Simulation summary

[PBEsol] La-Au-Ga-Al compound LaAuGa₂Al₄ (P4/mmm): E_form = -0.50 eV/atom
[r2SCAN] Al1 B2 N2 P1 (P3m1): E_form = -0.73 eV/atom
[SevenNet-l3i5 (machine-learned potential)] Pd-Sn compound Pd₂Sn₃ (P6₃/mmc): E_form = -0.44 eV/atom
[HSE06] Eu-Cu compound EuCu (P6₃/mmc): E_form = -0.11 eV/atom
[WC] Cr-Rh-Co-Ni compound Cr₂Rh₂CoNi (Pm) (remark: doubtful: it includes the strain energy of another functional's geometry): E_form = -0.05 eV/atom
[r2SCAN] Zr2AlB (R-3m): E_form = -0.42 eV/atom
[PBEsol] Ag2 Ba1 S3 Se1 Si1 (P2₁): E_form = -0.89 eV/atom
[HSE06+D3(BJ)] C₆H₁₈B₃Cl₆N₃Pb₃ (R3c): E_form = -0.41 eV/atom
[r2SCAN-L] SrCd₂YTe₄ (strontium cadmium yttrium telluride) (Imma), Imma atomic arrangement with 46% mixed pairs (remark: doubtful: it includes the strain energy of another functional's geometry): E_form = -1.02 eV/atom
[LDA] Cu₂ZnGaTe₄ (copper zinc gallium telluride) (Ama2) (remark: doubtful: it includes the strain energy of another functional's geometry): E_form = -0.19 eV/atom
[SevenNet-0 (machine-learned potential)] VCo2Si3 (R3m): E_form = -0.45 eV/atom
[PET-OMat-S (machine-learned potential)] Ti-V-Cr-Ir compound Ti₈V₃CrIr₄ (Pm3̄m): E_form = -0.55 eV/atom
[AM05] Mo-Pt-Co compound MoPtCo (P2₁/m) (remark: doubtful: it includes the strain energy of another functional's geometry): E_form = -0.20 eV/atom
[MACE-MPA-0 (machine-learned potential)] FeRu6Zn (P4/mmm): E_form = 0.21 eV/atom
[SOGGA] Ru6CoNi3 (P4mm) (remark: doubtful: it includes the strain energy of another functional's geometry): E_form = 0.17 eV/atom
[PBEsol] Zr-Ag-Ga compound ZrAgGa (P6̄2m): E_form = -0.28 eV/atom
[LDA] Zr₅VC₆ (zirconium vanadium carbide) (C2/m) (remark: doubtful: it includes the strain energy of another functional's geometry): E_form = -0.78 eV/atom
[N12] As2 Ba1 O6 (C2/c) (remark: doubtful: it includes the strain energy of another functional's geometry): E_form = -1.78 eV/atom
[MS2] LaLuCu₂O₆ (lanthanum lutetium copper oxide) (R32) (remark: doubtful: it includes the strain energy of another functional's geometry): E_form = -2.12 eV/atom
[r2SCAN-L] Ru-Co-Al compound Ru₂CoAl₄ (P4/mmm): E_form = -0.56 eV/atom
[PBEsol] Au4Ga3Bi3 (P3m1): E_form = -0.11 eV/atom
[HSE06] ordered Sn₀.₅Ge₀.₁₂₅Si₀.₃₇₅ (Cm) (remark: doubtful: it includes the strain energy of another functional's geometry): E_form = 0.14 eV/atom
[rSCAN] Hf1 S6 Sn3 Te2 (P3m1) (remark: doubtful: it includes the strain energy of another functional's geometry): E_form = -0.64 eV/atom
[LAK] c-zirconium(IV) nitride (I4̄3d) (remark: doubtful: it includes the strain energy of another functional's geometry): E_form = -1.68 eV/atom